Calculated properties

We ran r2SCAN meta-GGA on Hf$_2$Zr$_2$N$_3$ [C2/m, No. 12] and found that its magnetization M is 0.0 μB per atom.

When AgCuCdSiS$_4$ [I$\bar{4}$, No. 82] is calculated with r2SCAN meta-GGA, the magnetization M is 0.0 μB per atom.

We ran r²SCAN+U on MnV2O5 [Cmcm] and found that its magnetization M is 0.0 μB per atom.

When Y$_3$HfN$_4$ [Cmmm, No. 65] is calculated with r2SCAN meta-GGA, the magnetization M is 0.0 μB per atom.

When TiP-type zirconium monoarsenide is calculated with r2SCAN meta-GGA, the magnetization M is 0.0 μB per atom.

When aluminum monosulfide [P6$_3$/mmc, No. 194] is calculated with HSE06+D3, the magnetization M is 0.0 μB per atom.

When Ti6CO2 [P-31m] is calculated with r2SCAN meta-GGA, the magnetization M is 0.0 μB per atom.

We ran r2SCAN meta-GGA on Rb$_3$PdO$_2$ [Pnnm, No. 58] and found that its magnetization M is 0.0 μB per atom.